Simulation summary

Formula & Symmetry & System & Functional & Remark & Result \\
\hline
Zr2Co3Si4 & Cmce & (110) surface plane, 9.6 Å thick film & LDA & doubtful: it includes the strain energy of another functional's geometry & surface energy 2.61 J/m2 \\
In2Ga2P3As & P1 & neutral In-on-Ga antisite (site 4 of 4), 32-atom cell, from the pure elements & PET-OMat-S (machine-learned potential) & - & formation energy 0.33 eV \\